Calculated properties

Zn4Cd2S5Se (#160) was studied in PET-MAD-S 1.6 (machine-learned potential) (remark: without LO-TO splitting), where its highest-frequency Γ mode without LO–TO splitting equals 346 1/cm. SnV6Ge (#200) was studied in r2SCAN, where its crystallographic density D_x equals 7.287 g/cm³, its ⟨d_NN⟩ equals 2.404 Å, its a-axis lattice constant equals 4.838 Å, its average distance between Sn and its 12 nearest neighbours equals 2.731 Å and its average distance between Ge and its 12 nearest neighbours equals 2.679 Å. Within PBEsol, Zn6S2Te3Se (#8) is found to have a polycrystalline shear wave velocity of 2.252 km/s and a Debye temperature from elastic constants of 259.7 K. BiCu2LaO2Se2 (#99) was studied in LDA, where its incompressibility equals 90 GPa. Within PBEsol, Ti3NbSi2Ge2 (#6) (remark: without LO-TO splitting) is found to have a highest-frequency Γ mode without LO–TO splitting of 394 1/cm. ZnFeLu2O6 (#148) was studied in MACE-MPA-0 (machine-learned potential) (remark: without LO-TO splitting), where its highest-frequency Γ mode without LO–TO splitting equals 503 1/cm. ZnCd2MgSO3 (#6) (+1.6% uniaxial strain along [010]) was studied in HSE06, where its atomic volume equals 15.9 Å³/atom. Rh2SrP2 (#154) was studied in PBE0-1/3, where its calculated smallest direct gap equals 1.448 eV. SrCa2Te3 (P-3m1) was studied in M11, where its calculated smallest direct gap equals 7.872 eV. CuScY2 (#99) was studied in r2SCAN, where its density of states N(E) averaged over approximately E_F ± 0.2 eV equals 1.331 states/eV per atom, its average Fermi velocity equals 2.364 10⁵ m/s, its direction-averaged Drude plasma frequency equals 3.319 eV, its intraband plasma frequency ω_p (E ∥ ab) equals 3.764 eV, its Drude plasma frequency for light polarized along c equals 2.170 eV and its orientation-averaged ρλ product equals 12.57 10⁻¹⁶ Ω m². Within MACE-MPA-0 (machine-learned potential), NbSc2LiO6 (#146) (+4.5% biaxial strain in the (0001) plane, other dimensions held) is found to have a frequency of the lowest Γ-point optical mode (negative values denote imaginary frequencies) of 137.5 1/cm. PtIrNiMn (#47) was studied in PET-OMat-S (machine-learned potential), where its frequency of the lowest Γ-point optical mode (negative values denote imaginary frequencies) equals 117.2 1/cm. In experiments on ScCsS2O8 (trigonal, anhydrous alum type, P321), the density is 3.065 g/cm³ (293 K, pycnometry). Within r2SCAN, ScCsS2O8 (#164) is found to have a crystallographic density D_x of 2.989 g/cm³, a ⟨d_NN⟩ of 1.666 Å, an a-axis lattice constant of 5.288 Å, a c of 8.489 Å and a mean bond length between the Cs site and its 12 nearest neighbours of 3.331 Å. Within r2SCAN, AgCo7 (#225) (on the lattice of Co7Cu) is found to have a ⟨d_NN⟩ of 2.488 Å and a mean bond length between the Ag site and its 12 nearest neighbours of 2.488 Å. Within PBEsol, Y2NBi (P4/nmm) (-1% biaxial strain in the (110) plane) is found to have an atomic volume of 22.3 Å³/atom. Ca3Al2S6 (R3) was studied in PBEsol, where its frequency of the lowest Γ-point optical mode (negative values denote imaginary frequencies) equals 51.83 1/cm, its average electronic part of the relative permittivity equals 4.675, its orientationally averaged refractive index in the long-wavelength limit equals 2.162 and its extraordinary minus ordinary refractive index equals -0.027.